{"formula": "Ga2Ge2O7", "sg": "C2/m, No. 12", "xc": "GGA-PBEsol", "transverse elastic wave velocity in the polycrystal [km s⁻¹]": 3.275, "Debye temperature from elastic wave velocities [K]": 486.9}